Compound, System, Theory, Remark, Result
"ZrSSe (S/Zr/Se, bottom to top) atop monolayer PtSe2, AbC BaC stacking", "sites lettered from the bottom, anions in capitals, strained to a common lattice", optB86b-vdW, not checked against measurements, potential step (top vacuum minus bottom vacuum) -23.3 mV; interlayer shear phonon frequency with the layers treated as rigid 14.8 cm⁻¹; wavenumber of the rigid-layer breathing mode 31.5 cm⁻¹
zircon-type HfSiO4, "complex of a fluorine atom occupying an oxygen lattice site and a silicon-on-hafnium antisite defect (F_O–Si_Hf), charge -1", DFT-r2SCAN, such values missed their lab check; the frozen core may make Si's shifts 10 to 20% too large, "Si 2p XPS binding energy shift from the pristine host (initial-state approximation, one atom 1.3 Å away from the defect center) -1.66 eV; Si 2p XPS binding energy shift from the pristine host (initial-state approximation, one atom 2.9 Å away from the defect center) 0.32 eV; Si 2p XPS binding energy shift from the pristine host (initial-state approximation, one atom 3.0 Å away from the defect center) -0.80 eV; Si 2p XPS binding energy shift from the pristine host (initial-state approximation, one atom 4.0 Å away from the defect center) -0.79 eV"
hydroxylated monoclinic HfO2 (-111) facet with 2.3 terminal OH and 2.3 μ-OH groups per nm², "C atom (bonded to 2 H, N and C; one of 2 alike) of intact adsorbed HNEt2, coverage 0.76 per nm²", r2SCAN on r2SCAN+rVV10 geometries, -, "atoms-in-molecules (AIM) charge on C in the ground state 0.36 e; Bader charge on core-ionised C, counting the hole's positive charge -0.77 e; core-hole-induced increase in the adsorbate's Bader electron count (overestimates CT) 0.13"
outward diffusion of O at the Ni/Si-terminated NiSi(010) surface, "axes b < a < c, the most weakly bound atom of an adsorbed layer of 5.2 O atoms/nm² (3 per cell), with the others left on the surface, from its most stable site up to 2.15 Å deep to that on the surface", RPBE + harmonic transition-state theory on rescaled rev-vdW-DF2 geometries and vibrations, "not checked against measurements; a whole plane shifted sideways, so it may depend on the slab's size; metastable, as a structure with a displaced host atom lies lower; a lower route may have been missed", common logarithm of the first-order rate constant (s⁻¹) at 200 °C 9.8; common logarithm of the first-order rate constant (s⁻¹) at 300 °C 10.4; common logarithm of the first-order rate constant (s⁻¹) at 400 °C 10.8
amorphous In-Ga-O with In:Ga = 3:1, "In atom (bonded to 6 O; 3.29 Å from the defect) at interstitial H (charge -1; as H on metal; nearest metals In at 1.8 Å, In at 2.0 Å, Ga at 2.9 Å, In at 3.1 Å and In at 3.3 Å)", LAK on r2SCAN geometries, "such values missed their lab check, which had only other elements; a learned potential made the glass; usually not the lowest form at this charge; the sign means little, as η is near 1", ¹¹⁵In C_Q 241 MHz
clean rutile GeO2(110) slab, "ordered monolayer of the sulfonic acid C10H5F17O3S (R-SO3H → RSO3* + H*, R = 1H,1H,2H,2H-perfluorodecyl, H* on a surface anion), 2.8 molecules per nm², 1 per cell", rev-vdW-DF2, not checked against measurements; sensitive to the slab's thickness, reaction energy per molecule relative to the uncoated surface and gas-phase molecules (negative = favorable) -2.96 eV; SAM formation energy per area vs the unfunctionalized surface and gas-phase precursor (favorable when negative) -8.3 eV/nm²
"Si(111) surface terminated by one H per top-layer Si, after replacement of 7.8 per nm² of the H by F", "one impact of a neutral 50 eV Ar atom, incident along the normal, on a line that passes 1.72 Å from F 1.6 Å above the top and 1.72 Å from Si at the top, slab at 0 K, at the moment of the greatest force on the projectile", r2SCAN+rVV10 on r2SCAN geometries, "not checked against measurements; one trajectory, not a mean", "E_pot − E_pot(slab at rest, projectile at ∞) 24.40 eV"
monoclinic (P21/c) ZrO2 with Ge on 3.12% of the cation sites and Sn on 3.12% of the cation sites, "stress-free, one quasi-random Zr30GeSnO64 cell", DFT-r2SCAN, -, "orientationally averaged static dielectric constant, clamped cell 20.1; ε_min^S (static, smallest principal value) 16.8; middle eigenvalue of the static dielectric tensor at fixed strain 20.6; maximum principal value of the clamped static dielectric tensor (constant strain) 23.0"
amorphous InGaZnO4 with 6.9 OH/nm², "band of the O-H stretch of weakly hydrogen-bonded OH bonded to In and Zn (one mode per cell) at the reacting site after the step O-H* + O-SiH2(NEt2)* → (O)2SiH2* + HNEt2 (earlier: SiH2(NEt2)2 binds at O-H and loses NEt2 as HNEt2), 1.2 nm² cell", r2SCAN+rVV10, "one small patch, and a learned potential made the glass; the product may have lower forms", "mean length of the bonds involved in the stretch 0.967 angstrom; interatomic force constant along the bond axis, from the Cartesian Hessian 47.9 eV/Å²; H···O H-bond distance 2.27 angstrom"
AlH3(N(CH3)3)(ads) on Ru(0001) at a preadsorbed F coverage of 11.8 nm⁻², 1.02 nm² cell, RPBE//rev-vdW-DF2, the same calculation in rev-vdW-DF2 missed its lab check on clean surfaces; an adsorbed state may be short-lived; it may split as it lands, adsorption energy (negative values indicate binding) -3.09 eV
hydroxylated α-Al2O3(0001) with 15.3 bridging OH per nm², "reaction O-Al(NMe2)2* + H2O → O-Al(NMe2)(OH)* + HNMe2 (co-reactant's ligand exchange; following O-H* + Al(NMe2)3 → O-Al(NMe2)2* + HNMe2; the grafted Al is bonded to one O and one OH of the surface), 1.37 nm² cell", RPBE//r2SCAN+rVV10, not checked against measurements, "energy of adsorption of the unreacted species (exothermic taken as negative) -0.25 eV; E(separated products) − E(separated reactants) -0.90 eV; ΔE from infinitely separated reactants to infinitely separated products for the best of the sites tested -0.81 eV; ΔE (separated reactants → adsorbed products, before desorption) -0.56 eV; gaseous product desorption energy -0.34 eV"
"single Ni adatom on fully H-passivated 4H-SiC(0001), one H on every outermost Si atom", -, transition-state theory on PBEsol with r2SCAN+rVV10's prefactor, the same calculation in r2SCAN+rVV10 missed its lab check on barriers, Γ_hop per path in the easiest direction at 25 °C 110 s⁻¹; Γ_hop per path in the easiest direction at 100 °C 16000 s⁻¹; Γ_hop per path in the easiest direction at 250 °C 4.4e+06 s⁻¹; Γ_hop per path in the easiest direction at 400 °C 1e+08 s⁻¹